First-principles data

Ac3YTl4Te8 (#166) was studied in r2SCAN+rVV10, where its band centre from the valence band top (filled shells, Ac 5f) equals -3.01 eV, its electrons per atom (filled shells, Te 5s) equals 1.7, its band centre from the valence band top (filled shells, Te 5s) equals -10.58 eV, its electrons per atom (filled shells, Te 5p) equals 4.5 and its band centre from the valence band top (filled shells, Te 5p) equals -2.11 eV.